First-principles data

- wurtzite ZnO (P63mc), Cu on Zn's site next to a vacancy of Zn, charge -2, spin 1/2, about Cs symmetry, nucleus: Zn with 4 O at 1.94 to 1.97 Å, 3.29 Å from the atom with the most spin: PBEsol on HSE06 geometries ⁶⁷Zn quadrupolar coupling constant C_Q -1.56 MHz, Voronoi spin population of the atom 0.001 electrons
- indium gallium zinc oxide (InGaZnO4) (No. 10), In vacancy (V_In), Ga and Zn ordered in rows, charge -2, spin 1/2, on the In site with 6 O at a mean 2.19 Å, about Cs symmetry, nucleus: Zn with 5 O at 1.96 to 2.21 Å, 2.02 Å from the atom with the most spin: r²SCAN on HSE06 geometries ⁶⁷Zn quadrupolar coupling constant C_Q -10.7 MHz, Voronoi spin population of the atom 0.022 electrons